DFT results

[r²SCAN] Si-terminated fluorite CoSi2(111) / 4 atomic planes of hcp Ti(0001) / Si-terminated fluorite CoSi2(111) junction, bottom/middle/top, surface cell ratio 7:12:7, ε_max = 1.5%, in-plane rotation of close-packed rows between adjacent crystals 11° (lower interface), 11° (upper interface), leads co-oriented (remark: this method missed its lab check; an idealized interface; a layer is distorted or partly rebuilt): work of adhesion (between the lower CoSi2 and the Ti) = 3.95 J/m², work of adhesion (W_adh) of the upper CoSi2 to the Ti interlayer = 4.02 J m-2
[RPBE] the C11b WSi2(110) / 7 atomic planes of N-terminated rock-salt TaN(111) / C11b WSi2(110) junction, listed from the bottom up, matched at 3:7:3 surface cells, strained by up to 3.4%, each crystal's close-packed rows turned from the last one's by 19° then 19° (remark: the same calculation in r2SCAN missed its lab check; an idealized interface; a lower structure may exist; a layer is distorted or partly rebuilt; counted to the lower form of the bare face): adhesion work of the lower WSi2–TaN interface = 1.07 J m-2, work of adhesion of the top WSi2 on TaN = 1.01 J m-2